At the MACE-MPA-0 (machine-learned potential) level, Li12Ta3BiO16 [R3m] shows an E_f of -2.39 eV/atom. At the DFT (PBEsol) level, Ag substituting for Hg (site 1 of 2) in BeHg3S4 [I-42m] (1 in 24) (remark: doubtful: the moment doesn't fit the electron count, so bands are partly filled on this k-mesh) shows a net magnetic moment of the simulation cell (spin only) of 0.819 μB and a largest local magnetic moment (spin contribution) of 0.130 μB. At the HISS level, Sc₆PAs₅ [C2/m] shows a density of states within about 0.4 eV of the Fermi energy of 0.065 states/eV per atom. According to DFT (LDA), the (0001) surface of CoAl3 [P63/mmc] (11.2 Å film) has an E_vac − E_F of 3.79 eV. According to HSE06+D3, Sb₆SSe₃Te₅ [Cm] has a mean interlayer distance of 10.07 Å. At the DFT (PBEsol) level, the (100) surface of NbW4Mo [C2/m] (7.8 Å film) shows an E_vac − E_F of 4.44 eV. At the PET-MAD-S 1.6 (machine-learned potential) level, Pt2B [Fddd] shows an E_f of -0.27 eV/atom. According to PBEsol+U, Bi₂VSbO₈ [I-4] has an average electron effective mass of 1.10 m_0.